Computed values

Crystal & Space group & Functional & m_e* [m_0] \\
\hline
HfAuIn & F-43m & HLE16 & 0.23 \\